First-principles data

Calculations on monoclinic Ca3AsF3 [P21/m] with SevenNet-0 (machine-learned potential) yield a heat of formation of -2.80 eV atom⁻¹. With r2SCAN meta-GGA, we obtain for La2YInN [P4/mmm] a heat of formation of -1.09 eV atom⁻¹. Calculations on Ba2Au [Fm-3m] with HSE06 hybrid DFT yield a heat of formation of -0.43 eV atom⁻¹. Calculations on trigonal Pb3SSe2 [P-3m1] with DFT-LDA yield a heat of formation of -0.55 eV atom⁻¹. With DFT (PBEsol), we obtain for tetragonal LaY2Sn [P4/mmm] a heat of formation of -0.37 eV atom⁻¹. Calculations on monoclinic Cu3BiTe4 [C2/m] with DFT-LDA (remark: doubtful: it includes the strain energy of another functional's geometry) yield a heat of formation of 0.05 eV atom⁻¹. With rVV10, we obtain for monoclinic Y2In2Se3S3 [Cm] a heat of formation of -1.30 eV atom⁻¹. With RPA@r2SCAN, we obtain for tetragonal MgY2SiN4 [I-42m] a heat of formation of -1.25 eV atom⁻¹. With HSE06 hybrid DFT, we obtain for orthorhombic Ag2HgGeSe2Te2 [Fmm2] a heat of formation of -0.23 eV atom⁻¹. With HSE06 hybrid DFT, we obtain for La2Zr3Zn2 [R3m] a heat of formation of -0.09 eV atom⁻¹. Calculations on Ti3GaB [Pm-3m] with LAK yield a heat of formation of -0.45 eV atom⁻¹. With DFT (PBEsol), we obtain for tetragonal AgCuCdSnS4 [I-4] a heat of formation of -0.40 eV atom⁻¹.